DFT results

r²SCAN run on an extra Au atom in amorphous Si3N4, mean over cells' lowest sites (remark: not checked against measurements; a learned potential made the glass; charge or spin leaves the guest in some cells; the guest binds to a flaw of the glass in some cells; inside a band) finished: (3+/2+) level relative to the valence band maximum = -0.62 eV
harmonic transition-state theory on rev-vdW-DF2 run on reaction Si3H8* + Br* → SiH3SiH2SiH2* + HBr* on Si-terminated Mo3Si(110) precovered with 7.4 Br per nm², slab cell with a surface area of 1.35 nm² (remark: this method missed its lab check on clean surfaces' barriers; it may split as it lands; the barrier may be too high, as the path starts above the reactants' lowest state; the layer rearranges into a higher form than its reference, and a lower one may exist) finished: log₁₀(k1/s⁻¹), forward step, per site with θ = 1 for each adsorbed reactant, T = 200 °C = -10.8, log₁₀(k1/s⁻¹), forward step, per site with θ = 1 for each adsorbed reactant, T = 300 °C = -7.0, log₁₀(k1/s⁻¹), forward step, per site with θ = 1 for each adsorbed reactant, T = 400 °C = -4.4
r²SCAN on PBEsol geometries run on NiSi2 (Fm-3m), randomly placed Co atoms on Ni sites, 12.1 per 100 lattice sites, or 36% of the Ni sites finished: N(EF) = 0.12 states/(eV atom)
PW6B95-D3(BJ)//ωB97X-D3(BJ) run on the gas-phase silylation Mo(CH2CHCH2)4 + Si2H6 → Mo(CH2CHCH2)3(SiH3) + SiH3CH2CHCH2 (remark: not checked against measurements; part of the path wasn't followed, so the barrier may be higher) finished: activation enthalpy ΔH‡ at 298 K for the singlet pathway from isolated reactants = 168.5 kJ/mol